Computed values

| compound | symmetry | system | method | remark | result |
|---|---|---|---|---|---|
| TiIrRhPt | Pmmm | +3% uniaxial strain along [100] | PET-OMAD-S (machine-learned potential) | without LO-TO splitting | maximum zone-center phonon frequency (no LO-TO splitting) 212 1/cm |
| Ti2ZnGe3 | Amm2 | +2% biaxial strain in the (100) plane | HSE12s | - | calculated band gap 0.00 eV |
| ordered Mg0.75Zn0.25Se | R-3m | - | PET-OMat-S (machine-learned potential) | - | compression modulus 60 GPa |
| RbAlPH | P63mc | - | AM05 | - | calculated direct gap E_g,dir 2.567 eV |
| AgInTi3Zr3 | R3 | - | LDA | - | formation energy -0.15 eV atom⁻¹ |
| Bi2CaPt | P-6m2 | - | HSE06 | - | near-Fermi-level density of states (DOS, window half-width ≈ 0.4 eV) 0.409 states/eV per atom |
| ordered Sn0.5Ge1.5SiN4 | R-3m | - | r2SCAN | - | m_h* (harmonic average over directions) 0.678 mₑ |
| HfS | I41md | -2% biaxial strain in the (001) plane | BEEF-vdW | - | lowest zone-center optical phonon frequency (negative if imaginary) 124.4 1/cm |
| Al3AsP2 | I-4m2 | under biaxial strain of +0.5% in the (110) plane | PBEsol | - | strain energy per atom 0.368 meV per atom; mean in-plane stress σ_∥ (positive = tensile) 0.585 GPa |
| Ti3Se2Te4 | P-3m1 | - | rVV10 | - | crystallographic density D_x 5.766 g/cm3; mean nearest-neighbour distance 2.731 Å; lattice parameter a 3.733 Å; c-axis length 19.38 Å; mean distance between the titanium site and the 6 closest atoms 2.731 Å |
| Co4IrNb | F-43m | - | PBEsol | - | lowest zone-center optical phonon frequency (negative if imaginary) 101.9 1/cm |
| ordered LaTlS0.5Se1.5 | P3m1 | - | rMGGAC | - | m_e* 0.88 mₑ |
| Ga2InP3 | I-4m2 | - | HSE06 | - | volume 22.0 A^3/atom |
| Nb4B2SnO | P-6m2 | - | PBEsol | - | lowest zone-center optical phonon frequency (negative if imaginary) 62.12 1/cm |
| N2TaW | Cmc21 | - | LDA | - | volume 10.2 A^3/atom |
| ordered K0.5Li0.5GaS2 | I-4 | - | HSE06 | - | calculated band gap 3.74 eV |
| AlBaPd2 | Pmmn | - | HSE12s+SOC | doubtful | near-Fermi-level density of states (DOS, window half-width ≈ 0.2 eV) 0.327 states/eV per atom |
| CrHf4 | I4/m | - | MACE-MPA-0 (machine-learned potential) | without LO-TO splitting | maximum zone-center phonon frequency (no LO-TO splitting) 161 1/cm |
| BaGe3Pd | I4mm | - | PBEsol | - | volume 21.1 A^3/atom |
| CoGe4Pd | R-3m | under biaxial strain of -3% in the (0001) plane | r2SCAN | - | calculated band gap 0.00 eV |
| PbSe4Sn3 | Cmmm | - | r2SCAN | - | volume 27.7 A^3/atom |
| ordered In0.25Al0.75P0.5As0.5 | Amm2 | uniaxially strained by +2.4% along [100] | PET-OMat-S (machine-learned potential) | - | strain energy per atom 4.050 meV per atom; axial stress under uniaxial loading (tensile positive) 2.289 GPa |
| Al2Bi3Ga2P | Amm2 | - | PET-OMat-S (machine-learned potential) | - | formation energy 0.00 eV atom⁻¹ |
| CoHfMoZr | P4mm | with the lattice vectors of HfZrMoRh | vdW-DF2 | - | net magnetic moment μ 0.11 μ_B/atom |